r2SCAN gives orthorhombic MnPd2O3 [Ama2] a density of 6.99 g/cm³, an energy above competing phases of 180 meV/atom and a cohesive energy of 4.34 eV/atom. r2SCAN+U predicts that NiScO3 [Cmcm] has a volume of 10.7 Å³/atom. r2SCAN gives orthorhombic VNiP [Pnma] a bulk modulus of 227 GPa. r2SCAN gives Rh2MnSi [R-3m] a shear modulus of 62 GPa and a Young's modulus of 170 GPa. r2SCAN+rVV10 predicts that tetragonal AgInGeSe4 [I-4] has a shear modulus of 18 GPa and a Young's modulus of 47 GPa. vdW-DF-cx gives trigonal Sr2PaN2 [P-3m1] a magnetic moment of 0.00 μB/atom. r2SCAN gives rhombohedral Hf4B2O [R-3m] a formation energy of -1.21 eV/atom. r2SCAN+U gives orthorhombic Li2AlMoO4 [Cmc2_1] a magnetic moment of 0.00 μB/atom. r2SCAN+U gives monoclinic LiMnGa2O5 [C2/m] a volume of 10.0 Å³/atom. r2SCAN+rVV10 gives rhombohedral CaPdCl6 [R-3] a density of 3.15 g/cm³ and a cohesive energy of 3.19 eV/atom. r2SCAN gives triclinic SbB3S6 [P-1] a magnetic moment of 0.00 μB/atom. r2SCAN+rVV10 predicts that trigonal ZnZrTe [P-3m1] has a density of 6.38 g/cm³, a cohesive energy of 4.01 eV/atom and a states at Fermi level of 0.56 per eV per atom. PBE predicts that tetragonal CsAl2I7 [I4_1md] has a magnetic moment of 0.00 μB/atom. r2SCAN predicts that NaLiHgO2 [P4/nmm] has a bulk modulus of 52 GPa. r2SCAN predicts that hexagonal Y5CAs3 [P6_3/mcm] has a magnetic moment of 0.00 μB/atom. r2SCAN gives tetragonal PtIn4 [I4_1/amd] a computed band gap of 0.00 eV. HSEsol predicts that cubic CuBeAs [F-43m] has a formation energy of -0.05 eV/atom. r2SCAN gives orthorhombic Lu7Ru2Te2 [Imm2] (no spin) a density of 10.26 g/cm³, a cohesive energy of 5.08 eV/atom and a states at Fermi level of 0.711 per eV per atom. HSE06 gives CsPaS3 [Pm-3m] a computed band gap of 2.09 eV. r2SCAN predicts that cubic RuSi2 [Fm-3m] has a magnetic moment of 0.00 μB/atom. r2SCAN predicts that monoclinic Eu5Nb4O16(AsO4) [C2/c] has a volume of 12.7 Å³/atom. r2SCAN predicts that tetragonal NaMgP [P4/nmm] has a volume of 21.3 Å³/atom. r2SCAN predicts that orthorhombic NbMnSi [Pnma] has a computed band gap of 0.00 eV. HSE06 gives monoclinic TlAgCu2S2 [C2/m] a computed band gap of 0.91 eV. rev-vdW-DF2 gives monoclinic TaSCl2 [C2/m] a density of 5.19 g/cm³ and an energy above competing phases of 233 meV/atom. r2SCAN+rVV10 gives monoclinic TcO3F [P2_1/c] a density of 4.21 g/cm³, an energy above competing phases of -10 meV/atom and a cohesive energy of 4.83 eV/atom. r2SCAN predicts that orthorhombic Ba5PtTl2 [Fmmm] has a magnetic moment of 0.00 μB/atom. r2SCAN predicts that YNiSb [F-43m] has a magnetic moment of 0.00 μB/atom. HSE06 gives monoclinic TaSCl3 [C2/m] a computed least direct gap of 1.71 eV. r2SCAN+U+V (U and V by linear response) gives tetragonal Na2HgMoF4 [I4/m] (element: Mo) a largest moment of an atom by r2SCAN+U+V of 2.06 μB. r2SCAN gives rhombohedral V2CN [R-3m] (no spin) a volume of 8.8 Å³/atom. r2SCAN+rVV10 predicts that rhombohedral Pb2Pt5O12 [R-3] has a formation energy of -0.74 eV/atom.